Calculations on UCrO4 (space group Pbcn) with r2SCAN+U yield a bulk elastic modulus of 194 GPa.